Computed values

Cs4Au2SbP (Amm2)
functional: PBEsol
volume: 37.0 Å3/atom